Simulation summary

Cs2SnBrI3 [Immm], neutral I-on-Br antisite, 35-atom cell | r2SCAN+D3(BJ) | calculated maximum gap around the Fermi energy 1.008 eV | calculated ε(lowest unoccupied) − ε(highest occupied) 1.008 eV
Ti₃Ta [Imm2] | r2SCAN+D3(BJ)-ATM+SOC | N(E) within ~0.2 eV of EF 1.140 states/eV per atom | average vF 2.845 10⁵ m/s
CdZnSe₂ [I4̄2d], neutral Zn_Cd, 32-atom supercell, referenced to the pure elements | DFT (PBEsol) | E_f -0.10 eV
potassium metatantalate [C2/c], (001)-oriented surface, 10.5-Å-thick slab | r2SCAN+D3(BJ)-ATM (remark: doubtful: it includes the strain energy of another functional's geometry) | specific surface energy 0.76 J/m²